When an O atom (bonded to 2 In and 2 Zn; 3.66 Å from the defect) at interstitial H (charge -1; as a hydroxyl; nearest metals Zn at 2.5 Å, Zn at 2.6 Å, Ga at 2.7 Å, Zn at 2.8 Å and Ga at 3.2 Å) in non-crystalline InGaZnO4 formed by cooling at 3 kelvin per picosecond is calculated with LAK on r2SCAN geometries (remark: such values missed their lab check; a learned potential made the glass; metals trap two of the electrons, and in HSE06 such forms are almost never as stable as charge +1; includes a lasting rearrangement of the glass), the ¹⁷O quadrupole coupling C_Q (eQV_zz/h) is 2.87 MHz.